When a Si vacancy near the interface of nitridated SiO₂ with the polar faces of 4H-SiC (6.4 Å into the 4H-SiC from interface 2, the C face, (000-1), of 4H-SiC against nitrided SiO2, at a site bonded to 4 C) is calculated with HSE06 hybrid DFT (remark: one site in one model; the defect moves or rebonds away from this site; this method missed its lab check), the isotropic C-13 hyperfine coupling of the atom with the most spin (charge state +1) is 159.9 MHz.

We ran HSE06 hybrid DFT on C_O + H near the a-Al₂O₃/bixbyite-In₂O₃(001) interface (2.5 Å into the bixbyite In2O3 from interface 1) (remark: one site in one model; this method missed its lab check) and found that its isotropic C-13 hyperfine coupling of the atom with the most spin (charge state 0) is 59.0 MHz.